Compound; Space group; System; Theory; Remark; Isotropic ⁸⁹Y hyperfine coupling a [MHz]; Axial ⁸⁹Y hyperfine coupling b (A∥ = a + 2b) [MHz]
cubic Y₂O₃; Ia3̄, No. 206; native O interstitial, charge +1, spin 1/2, about C1 symmetry, nucleus: Y with 6 O at 2.16 to 2.32 Å, 2.29 Å from the atom with the most spin; HSE06; the isotropic part lacks core polarization; 4.12; 0.11
diamond cubic Si; Fd3̄m, No. 227; Y interstitial, charge +2, spin 1/2, about C3v symmetry, nucleus: Y with 10 Si at 2.55 to 2.87 Å, part of the defect and with the most spin; HSE06; "hardly checked against measurements for such a metal; the orbital term is left out, and may be large; the isotropic part lacks core polarization"; 0.18; -1.90
monoclinic HfO₂; P2₁/c, No. 14; Y substitutional on Hf, charge +1, spin 1, about C1 symmetry, nucleus: Y with 7 O at 2.17 to 2.36 Å, part of the defect, 2.36 Å from the atom with the most spin; PBEsol on HSE06 geometries; "a lower, rearranged state exists; the isotropic part lacks core polarization"; -0.48; -0.82